Q: What does PET-MAD-S 1.6 (machine-learned potential) give for substitutional Hg on the Zn site in Fr2ZnSe2 (Ibam) (on 1 of 6 sublattice sites)?
A: The substitution energy is 1.12 eV.

Q: What does BLYP give for a (010)-oriented surface of Ag2AsSe3 (Imm2) (6.0-Å-thick slab) (remark: doubtful)?
A: The density of states within about 0.2 eV of the Fermi level is 0.487 states/eV per atom.

Q: What does r²SCAN+SOC give for a neutral Sc-on-Rh antisite defect (14-fold site) in Sc3Rh4Cu (R-3m) (relative to the pure elements, supercell of 32 atoms) (remark: doubtful: it includes the strain energy of another functional's geometry)?
A: The defect formation energy is 1.79 eV.

Task: estimate the PET-MAD-S 1.6 (machine-learned potential) result for CsAcS2 (R3m).
Answer: elastic constant C44 14.70 GPa, Poisson's ratio (Hill average) 0.271, longitudinal speed of sound in a polycrystal 3.471 km/s, transverse speed of sound in a polycrystal 1.945 km/s and elastic Debye temperature 197.5 K

Task: estimate the WC result for Br substituting for S (6-fold site) in Nb3S4 (P63/m) (6.25% Br).
Answer: density of states within about 0.4 eV of the Fermi level 0.429 states/eV per atom

Q: What does SevenNet-l3i5 (machine-learned potential) give for a neutral Ni vacancy in Fe8Pt3Ni (Pmmm) (relative to the pure elements, supercell of 48 atoms)?
A: The defect formation energy is 0.73 eV.

Task: estimate the PBEsol+DMFT result for Ta4NbVN6 (P-6).
Answer: largest lasting moment of a d shell in the paramagnet 0.134 μB and largest instantaneous moment of a d shell 1.691 μB

Q: What does rVV10 give for substitutional Te on the Se site (next to 3 Y) in La3Y2Se6 (C2/m) (on 1 of 18 sublattice sites) (remark: doubtful: it relaxed to a cell whose proportions differ from the given one's by over 8%)?
A: The substitution energy is 0.81 eV.

Q: What does DFT-PBEsol give for a (101)-oriented surface of La3Zn2 (I4/mmm) (11.0-Å-thick slab)?
A: The work function is 3.33 eV.

Task: estimate the DFT-HSE06 result for a (11-20)-oriented surface of ordered Cd0.75Zn0.25S (R3m) (4.0-Å-thick slab).
Answer: mean distance to the nearest neighbour 2.385 Å, distance between the film's outermost nuclei 2.473 Å and shortest distance between two atoms 2.256 Å

Q: What does DFT-HSE06 give for substitutional Au on the Rh site (next to 4 Ni and 8 Rh) in Rh3Ni2 (I4/mmm) (on 1 of 15 sublattice sites)?
A: The density of states within about 0.4 eV of the Fermi level is 0.919 states/eV per atom.

Q: What does DFT-r2SCAN give for ordered CaAl0.25Ga0.75AsO (Cm)?
A: The energy of formation is -1.87 eV/atom.